| Crystal | Case | Method | Remark | Result |
|---|---|---|---|---|
| zinc-blende SiC | substitutional O on the C site paired with a vacant Si site, 3C polytype, charge -1, spin 1/2, about Cs symmetry, nucleus: C with 4 Si at 1.88 to 1.91 Å, 2.94 Å from the atom with the most spin, mean of 2 alike | HSE | - | ¹³C isotropic hyperfine parameter a_iso 17.1 MHz; b(¹³C) (where A∥ = a + 2b) 3.85 MHz; integrated spin magnetization in the atom's Voronoi volume 0.035 electrons; s-projected spin magnetization within the atom's PAW sphere 0.003 electrons; l = 1 component of the spin population in the atom's PAW sphere 0.019 electrons |
| diamond (C) | Mg at a substitutional site, charge 0, spin 1, about C3v symmetry, nucleus: C with 4 C at 1.48 to 1.56 Å, 1.48 Å from the atom with the most spin, mean of 3 alike | r2SCAN on HSE06 geometries | in a test radical the isotropic part was over 25% off the all-electron value | ¹³C isotropic hyperfine parameter a_iso -7.38 MHz; b(¹³C) (where A∥ = a + 2b) 0.99 MHz |
| c-Si | C at a substitutional site paired with S at a substitutional site, charge +1, spin 1/2, about C3v symmetry, nucleus: C with 3 Si at 1.91 Å, part of the defect and with the most spin | DD-PBE0 on HSE06 geometries | sensitive to the k-mesh; rough, as it's sensitive to the k-mesh | ¹³C isotropic hyperfine parameter a_iso 50.8 MHz; b(¹³C) (where A∥ = a + 2b) 41.0 MHz |